Calculated properties

Calculations on Ni2HfSb (P63/mmc) with r2SCAN, with a core hole yield a mean Ni 2p3/2 core-level binding energy from core-hole calculations of 852.60 eV and a range of Ni 2p3/2 core-level binding energies across sites of 0.00 eV. Calculations on NiLaSb (P6₃/mmc, No. 194) with r2SCAN, with a core hole yield a mean Ni 2p3/2 core-level binding energy from core-hole calculations of 852.12 eV and a range of Ni 2p3/2 core-level binding energies across sites of 0.00 eV.